Within PBE0, K4Br3Cl in Im-3m, #229 is found to have a computed bandgap energy of 6.24 eV.